Calculated properties

pristine cobalt (0001) substrate, surface Co atom (bonded to 9 Co, and to Ga of the adsorbate; level with the adsorbate-free surface's top heavy atom; one of 3 alike) beside reacted GaCl3 (split into ClGa (on Co) and 2 × Cl (on Co)), surface coverage 1.19 nm⁻² | RPBE ΔSCF on r2SCAN+rVV10 geometries (remark: its lab check passed, but had no case like this; its calibration, in a metal, may not carry over; other products may be lower; about the mean of a spin-split line) | binding energy of the Co 2p3/2 photoemission line (zero at the Fermi level, calibrated using one measured line) 778.15 eV